Computed values

When YMnAlO₅ (Pbam, #55) is calculated with HSE06, the magnitude of the largest Mn magnetic moment within atomic spheres is 2.60 Bohr magnetons.
When Yb₂PdGe₆ (Cmce, #64) is calculated with r²SCAN, the 4s orbital population per Ge atom (occupied states) is 1.3, the occupied Ge 4s band centre relative to EF is -8.54 eV, the 4p orbital population per Ge atom (occupied states) is 2.7 and the occupied Ge 4p band centre relative to EF is -3.14 eV.
We ran r²SCAN+U on Na₆MnF₁₂ (P1̄, #2) and found that its heat of formation is -2.6 eV/atom.
We ran r²SCAN+rVV10 on La₅BiTe₅ (C2/m, #12) and found that its worst-axis resistivity scaling figure of merit ρ0 × λ is 42.5 ×10⁻¹⁶ Ω m².
We ran r²SCAN on TiNb3C2As2 (P3m1) and found that its 3d orbital population per Ti atom (occupied states) is 2.8, its occupied Ti 3d band centre relative to EF is -2.86 eV, its 4d orbital population per Nb atom (occupied states) is 4.1, its occupied Nb 4d band centre relative to EF is -3.69 eV, its 2p orbital population per C atom (occupied states) is 3.2 and its occupied C 2p band centre relative to EF is -4.40 eV.
When TlCoScF6 (C2/m) is calculated with r²SCAN+U, the net spin moment is 0.0 μB per atom.
We ran r²SCAN on La₃Ag₇Si₄ (C2/m, #12) and found that its real part of the dielectric function at 633 nm is 0.80 and its imaginary part of the relative permittivity at 633 nm is 21.
We ran r²SCAN on CaNiGeSi₂ (I4mm, #107) and found that its bare plasma frequency ωpl is 4.50 eV, its Fermi velocity vF (rms) is 6.87 ×10⁵ m/s, its ρ0 × λ is 17.5 ×10⁻¹⁶ Ω m², its plasma frequency along the direction where it is lowest is 3.75 eV, its largest intraband plasma frequency is 4.83 eV and its ρλ product along the best axis is 16.2 ×10⁻¹⁶ Ω m².
We ran r²SCAN+U on LiCaCrF6 (P312) and found that its effective density of states in the valence band at 300 K is 2.5e+21 cm^-3, its energy separation to the next valence band of the same spin is 0.00 eV and its separation of the valence-band edges of the two spin channels is 2.33 eV.
We ran r²SCAN on Sc₂ZnIn (P4/mmm, #123) and found that its DOS(EF) is 0.78 per eV per atom.
We ran r²SCAN+U+rVV10 on K₃TlMn₂Br₈ (P3̄m1, #164) and found that its energy separation to the next valence band of the same spin is 0.30 eV.
When LaIr₂P₂ (I4/mmm, #139) is calculated with r²SCAN, the unscreened free-carrier plasma energy ħω_p is 5.69 eV, the minimum principal-axis bare plasma energy ħω_p,min is 4.65 eV, the lowest plasmon energy is 16.92 eV, the plasmonic quality factor −ε1/ε2 at 633 nm is 0.15, the solar energy absorption of an opaque layer is 43 % and the daylight transmittance of a 10 nm film is 35 %.
We ran r²SCAN+U+rVV10 shifted to the HSE06 gap on KBaCrCl₆ (P3̄1c, #163) and found that its n∞ is 1.73, its high-frequency relative permittivity is 2.98, its refractive index at 589 nm is 1.76, its optical anisotropy Δn in the long-wavelength limit is 0.026, its refractive-index anisotropy at 589 nm is 0.027 and its Abbe number Vd is 28.
When BaMgNiGa₂ (P4/mmm, #123) is calculated with r²SCAN, the cell volume per atom is 22 Å^3/atom.
When Sn4SiS6 (Cc) is calculated with r²SCAN+rVV10, the calculated E_gap is 1.5 eV.
When Y3Ag2Sn4 (C2/m) is calculated with r²SCAN, the K0 is 72 GPa.